Computed values

r2SCAN gives CsAsF6 in R-3m a flatness of the equilibrium shape of 1 and an elongation of the equilibrium shape of 1.1.
r2SCAN gives NaHf3Zr6Al6C12Bi2 in R-3m a flatness of the equilibrium shape of 6.1, a share of the equilibrium shape on its main form of face of 77 %, a mean surface energy of the equilibrium shape of 0.65 J/m², a formation energy of a 5 nm particle of -0.579 eV per atom and a sphericity of the equilibrium shape of 0.55.
r2SCAN+rVV10 predicts that Ba5As3O in I4/mcm has a flatness of the equilibrium shape of 1, a share of the equilibrium shape on its main form of face of 41 %, a mean surface energy of the equilibrium shape of 0.59 J/m², a formation energy of a 5 nm particle of -1.512 eV per atom, a sphericity of the equilibrium shape of 0.93 and a share of the equilibrium shape on {001} of 0.0 %.
r2SCAN+rVV10 predicts that Bi14Ni14Y16CsTe4 in Pm has a flatness of the equilibrium shape of 4.89, a share of the equilibrium shape on its main form of face of 73 %, a mean surface energy of the equilibrium shape of 0.48 J/m² and a formation energy of a 5 nm particle of -0.703 eV per atom.
r2SCAN predicts that Ti24N31 in C2/m has a flatness of the equilibrium shape of 1.07, a share of the equilibrium shape on its main form of face of 26 % and a formation energy of a 5 nm particle of -1.523 eV per atom.
r2SCAN+rVV10 gives Ca2As2O7 in C2 a flatness of the equilibrium shape of 1.03.
r2SCAN gives Si4O7Te in Cmc21 (remark: with most of the surface rearranged) a flatness of the equilibrium shape of 1.17.
PBEsol predicts that ZnCs2Te2 in P42/mcm has a flatness of the equilibrium shape of 1, an elongation of the equilibrium shape of 4.26 and a formation energy of a 5 nm particle of -0.825 eV per atom.
r2SCAN+U+rVV10 gives Mo3Al2O12 in Ia-3d (remark: with most of the surface rearranged) a flatness of the equilibrium shape of 1 and an elongation of the equilibrium shape of 1.
r2SCAN predicts that Nb12Ta6LiC15S6 in P31m has a flatness of the equilibrium shape of 6.96, a share of the equilibrium shape on its main form of face of 79 % and a formation energy of a 5 nm particle of -0.728 eV per atom.
r2SCAN gives PdKRbTeO5 in P21/m (remark: with most of the surface rearranged) a flatness of the equilibrium shape of 1.27, a share of the equilibrium shape on its main form of face of 42 %, a mean surface energy of the equilibrium shape of 0.57 J/m² and a formation energy of a 5 nm particle of -1.249 eV per atom.
r2SCAN gives Ba2NbVRe2O14 in R3 a flatness of the equilibrium shape of 1.